Calculated properties

| formula | space group | system | functional | remark | result |
|---|---|---|---|---|---|
| CaCl2-type germanium(IV) oxide | - | at 4.5 GPa | r2SCAN meta-GGA | - | lowest Γ-point phonon frequency excluding acoustic modes (imaginary reported as negative) 158.5 cm^-1 |
| MgTeSe4 | No. 13 | - | vdW-DF2 | - | density of states N(E) averaged over approximately EF ± 0.4 eV 0.575 states/eV per atom |
| Mg2EuAs2 | No. 164 | - | DFT (PBEsol) | doubtful | density of states N(E) averaged over approximately EF ± 0.2 eV 1.097 states/eV per atom |
| CoAuBi3 | No. 11 | +2% biaxial strain in the (001) plane | rSCAN | - | density of states N(E) averaged over approximately EF ± 0.2 eV 0.577 states/eV per atom |
| zirconium(IV) molybdate | No. 12 | +2.25% shear strain between [100] and [010] | HSE06+D3(BJ) | - | lowest Γ-point phonon frequency excluding acoustic modes (imaginary reported as negative) 56.43 cm^-1 |
| FeTeSe | Pmn21 | - | DFT (PBEsol) | - | lowest Γ-point phonon frequency excluding acoustic modes (imaginary reported as negative) 123.1 cm^-1; average κL at 300 K 18.41 W m⁻¹ K⁻¹; average κL at 300 K (isotopically pure) 20.08 W m⁻¹ K⁻¹ |
| Ta2AsP | Imm2 | - | HSE06 hybrid DFT | - | formation energy per atom -0.9 eV atom⁻¹ |
| Hf3ZrNb2N6 | No. 187 | - | SCAN | - | theoretical VBM–CBM gap 0.0 eV |
| Cs2K3ClI4 | No. 71 | - | HSE06 hybrid DFT | - | highest Gamma-point phonon wavenumber of the calculated cell 133.7 cm^-1 |
| Rb2NaP | No. 194 | - | DFT (PBEsol) | - | formation energy per atom -0.2 eV atom⁻¹ |
| Sn3Ge3Se4Te2 | Cm | - | PET-OMAD-S (machine-learned potential) | - | bulk modulus B0 38 GPa |
| Mn3Si4 | No. 139 | - | HSE06 hybrid DFT | - | atomic volume 11 A^3/atom |